Computed values

Calculations on Ni(dmap) adsorbed on Ni/Si-terminated NiSi(111) precovered with 10.4 O per nm² (1.54 nm² cell, dmap: 1-dimethylamino-2-propoxide) with optB88-vdW//rev-vdW-DF2 (remark: the same calculation in rev-vdW-DF2 missed its lab check on clean surfaces; the surface itself rearranges; the layer rearranges into a lower form than its reference; the layer has a lower arrangement that the search missed; may include a further rebuilding of the surface) yield an E_form (ref. Ni(s), CH4(g), H2O(g), NH3(g), H2(g)) of 1.37 eV.